First-principles data

compound & space group & system & theory & computed VBM–CBM gap [eV] \\
\hline
In$_{3}$GaP$_{3}$As & Pmm2 & +1.2% biaxial strain parallel to (001) & PBE+D3(BJ) & 0.42 \\
TaW$_{2}$MoS$_{8}$ & Pmm2 & +2.4% strain applied along the [100] axis & GFN1-xTB (tight binding) & 0.00 \\